Simulation summary

Ca₃La₃Pb₂ in R-3m, Va_Pb⁰ defect (site 2 of 2), 32-atom supercell, elemental reference states / DFT (PBE) (remark: doubtful: it includes the strain energy of another functional's geometry) / energy of formation 3.03 eV
In₄SbAsP₂ in P-42m / PET-OMAD-S (machine-learned potential) / cell volume per atom 28.2 Å³ per atom
Fe₃Co₂Ni₃ in Pm / LAK (remark: doubtful: it includes the strain energy of another functional's geometry) / E_form 0.05 eV atom⁻¹
silver(I,III) oxide (AgO) in P4₂/mmc, (1 0 1)-oriented surface, 8.3 Å thin film / DFT (PBE) / work function Φ 5.39 eV
germanium telluride (GeTe), film, in (11-20) orientation,, ca. 13 Å thick / RPBE / ionization potential (IP) 4.66 eV
ZrPtS₂Se₂, I_S defect (next to 1 Pt and 2 Zr) in a sheet, doped with 8.33% iodine / r2SCAN meta-GGA / thickness excluding van der Waals radii 4.201 Å / mean distance between the dopant and its 3 nearest neighbours 3.148 Å / change in the in-plane area per atom -0.285 %
ZrTi5N6 in C2/m, (100) surface, 12.8 Å film / r²SCAN+rVV10 / surface energy 2.05 J/m^2
HfTi2N3 in I4/mmm, neutral N vacancy (next to 1 Hf and 5 Ti), 30-atom cell, from the pure elements / SevenNet-0 (machine-learned potential) / energy of formation 2.91 eV
GeSb2Se2Te2 in R3m, Mn substituting for Sb (next to 6 Se), 1 in 8 / PET-OMat-S (machine-learned potential) (remark: doubtful: it includes the strain energy of another functional's geometry) / substitution energy E_sub -0.36 eV
GaAlS₃ in Cc / PET-MAD-S 1.6 (machine-learned potential) / Voigt–Reuss–Hill shear modulus 25.32 GPa / Young's modulus (Voigt–Reuss–Hill average) 61.89 GPa / Poisson's ratio (Voigt–Reuss–Hill average) 0.222 / longitudinal sound speed in the polycrystalline material 4.923 km/s / aggregate shear-wave velocity V_S 2.942 km/s / θ_D from the mean sound velocity 346.5 K
HfSeTe, As substituting for Te in a sheet, 25% As / DFT (PBE) (remark: doubtful) / work function Φ 5.38 eV
Al₃Ga₂P₃As₂ in Cm / PW91 / calculated widest band gap in the vicinity of the Fermi level 1.285 eV / calculated HOMO-LUMO gap 1.285 eV
Sr₂CaF₆ in P-3m1 / DFT-LDA / electron effective mass 0.52 m₀
Si4GeC3 in Cm, neutral Si vacancy (site 1 of 4), 32-atom cell, from the pure elements / DFT-LDA (remark: doubtful: it includes the strain energy of another functional's geometry) / energy of formation 0.73 eV
(0 1 0)-oriented LaCN₂Cl surface in P2₁/m, 8.0 Å thin film / SevenNet-0 (machine-learned potential) / surface energy 0.46 J/m^2
(1 1 0)-oriented MgLuYAl surface in F-43m, 10.2 Å thin film / DFT (PBEsol) / D(E) averaged from about 0.2 eV below to about 0.2 eV above E_F 0.877 states/eV per atom
Ga₂Al₄As₂PSb₃ in Pm / HSE06 hybrid DFT (remark: doubtful: it includes the strain energy of another functional's geometry) / ΔE_mix vs. Pm Ga₂Al₄As₃Sb₃ and Pm Ga₂Al₄P₃Sb₃ 1.042 meV/atom
3R-copper indium oxide, Pb_In defect, 1/7 substitution / DFT (PBE) / unit-cell edge length a 3.409 Å / unit-cell parameter c 17.52 Å / mean distance between the dopant and its 6 nearest neighbours 2.411 Å / relative change in mean atomic volume 3.267 %
NbSi₂C₃ in P3m1, Va_Si⁰ defect (site 2 of 2), 24-atom supercell / DFT (PBE) / D(E) averaged from about 0.4 eV below to about 0.4 eV above E_F 0.265 states/eV per atom
CoAu in P4/mmm / DFT (PBE) / D(E) averaged from about 0.4 eV below to about 0.4 eV above E_F 1.320 states/eV per atom / spin polarization near the Fermi level -76.71 % / maximum atom-resolved spin moment 1.819 μB / orientationally averaged unscreened plasma frequency 6.394 eV / ab-plane unscreened plasma frequency 6.388 eV / c-axis Drude plasma frequency 6.405 eV
ordered GaTe₀.₅Se₀.₅ in P-6m2, Va_Se⁰ defect, 32-atom supercell, elemental reference states / PBE+D3(BJ) / energy of formation 3.08 eV
ordered Si₀.₅Ge₂.₅N₄ in R-3m / MACE-MPA-0 (machine-learned potential) / E_form -0.16 eV atom⁻¹
HfTiO4 in Pc, (010) surface, 9.9 Å film / r2SCAN meta-GGA (remark: doubtful: it includes the strain energy of another functional's geometry) / surface energy 1.62 J/m^2
fluorite-type CoSi2 in Fm-3m, (111) surface, 12.4 Å film / DFT (PBE) / surface energy 1.48 J/m^2